H_{i}[0] in Ga2AlN3 (P-4m2) (48-atom cell, μi = μi(pure element)) was studied in PET-OMat-S (machine-learned potential), where its defect formation enthalpy ΔHf equals 1.5 eV.